Simulation summary

At the HSE06 level, Tc on In's site in bixbyite In2O3 (Ia-3) (charge +2, spin 1, on the In site with 6 O at a mean 2.19 Å, about C2 symmetry, nucleus: In with 6 O at 2.15 to 2.34 Å, 3.4 Å from the atom with the most spin, mean of 2 alike) shows a ¹¹⁵In nuclear quadrupole coupling constant of 199 MHz, a quadrupole asymmetry parameter of 0.36, an integrated spin magnetization in the atom's Voronoi volume of 0.007 electrons, a local s-channel spin population (PAW-sphere projection) of 0.004 electrons, an atomic p spin population ρp (PAW sphere) of 0.003 electrons and a Nd↑ − Nd↓ in the atom's PAW sphere of 0.001 electrons.
At the DD-PBE0 on HSE06 geometries level, an Os-for-Ga substitution in Ga1 In1 O4 Zn1 (P2/m, #10) (Ga and Zn ordered in rows, charge 0, spin 3/2, about Cs symmetry, nucleus: In with 6 O at 2.14 to 2.24 Å, 3.63 Å from the atom with the most spin, mean of 2 alike) shows a ¹¹⁵In nuclear quadrupole coupling constant of 167 MHz and an integrated spin magnetization in the atom's Voronoi volume of 0.003 electrons.